Simulation summary

initially bare monoclinic HfO2(-111), then modified (O replaced by S: 5.3 per nm²), recoil ejection of HfS3 from the surface, kick along the outward normal to the group HfS3 as a whole with ligands that it shared with its neighbours, which has 3 Hf-O and 5 S-Hf bonds to the surface and whose Hf lies 1.44 Å below the highest atom, 1.31 nm² cell at 0 K by r2SCAN -> mean length of its Hf-O bonds to the surface before the kick 2.11 Å, mean length of its S-Hf bonds to the surface before the kick 2.53 Å, average length of the Hf-S bonds within the group before the kick 2.51 Å, pre-recoil total Bader charge of the fragment -0.91 e, Bader effective charge of the struck hafnium atom before momentum transfer 2.37 e, average net atomic charge (Bader) per Hf atom bonded to it before the recoil is applied 2.50 e